monoclinic Tl3BS3 in P2_1/m, monoclinic
functional: HSE06 hybrid DFT
theoretical Eg^dir: 2.02 eV
theoretical band gap in the presence of spin-orbit coupling: 1.64 eV
theoretical minimum vertical band gap in the presence of SOC: 1.87 eV